First-principles data

At the r2SCAN+rVV10 level, a single Ir atom adsorbed at a close-packed step of Ta(110) (remark: this method missed its lab check on barriers; the slab's magnetism may be an artefact) shows an edge-diffusion activation barrier at the lower step edge (hop mechanism) of 0.693 eV.
At the HSE06 on r2SCAN geometries level, an In atom (bonded to 6 O; 2.83 Å from the defect) at interstitial H (charge +1; as a hydroxyl; nearest metals Zn at 2.4 Å, In at 2.6 Å, Ga at 2.6 Å, In at 2.8 Å and In at 2.9 Å) in non-crystalline InGaZnO4 formed by cooling at 270 kelvin per picosecond (remark: such values missed their lab check, which had only other elements; a learned potential made the glass) shows a ¹¹⁵In quadrupolar coupling constant C_Q of 409 MHz.
According to HSE, Ti on Mo's site in 2H-MoSe2 (space group P63/mmc) has a minimum Ti–Se interatomic distance in charge state 0 of 2.52 Å and a titanium displacement from the lattice site in the 0 charge state of 0.02 Å.
At the PBE0-D3(BJ) level, gaseous MnCp(CO)2(OH2) shows a min. d(Mn-C) (central atom–ligand) of 1.765 Å, a max. Mn-C bond length (central atom to ligand) of 2.163 Å, a d(Mn-O), centre to ligand of 2.122 Å, a central Mn atomic charge from intrinsic atomic orbitals of 0.63 e and a Bader partial charge on the Mn centre of 0.98 e.
According to RPBE, a single Ir adatom on unpassivated Ti-terminated TiN(111) (remark: the same calculation in r2SCAN+rVV10 missed its lab check on metal adatoms; the program warned about an electronic state; the slab's magnetism may be an artefact) has an adatom adsorption energy E_ads (gas-phase atom as zero, negative if bound) of -7.228 eV.
At the RPBE on r2SCAN geometries level, one impact of a neutral 5 eV H atom on Br-passivated 2×1 Si(100) surface with each dimer atom capped by a single Br (incident along the normal, aimed at a point 0.1 Å from the highest Si atom, on a line that passes 0.77 Å from Br 2.1 Å above the top and 0.10 Å from Si at the top, slab at 0 K, at the moment of the greatest force on the projectile) (remark: not checked against measurements; one trajectory, not a mean) shows a potential energy with respect to the substrate at rest and the projectile at infinite separation of 4.13 eV.
According to DFT-LDA, Ca-Ge co-doped h-BN-like AlN (8.33% Ca, 8.33% Ge of cation sites), constrained to be planar (stress-free, one quasi-random Al40Ca4Ge4N48 cell) (remark: not checked against measurements) has a unit-cell dimension a of 3.337 Å and a c-axis lattice parameter of 4.184 Å.
At the transition-state theory on PBEsol level, an isolated W adatom on Ru(0001) with 25% In in the top layer (remark: not checked against measurements; the added element's arrangement is assumed) shows a rate constant k_hop(25 °C) per path, easiest direction of 7.8e-28 s⁻¹, a rate constant k_hop(100 °C) per path, easiest direction of 7.1e-20 s⁻¹, a rate constant k_hop(250 °C) per path, easiest direction of 8.3e-11 s⁻¹ and a rate constant k_hop(400 °C) per path, easiest direction of 8.9e-06 s⁻¹.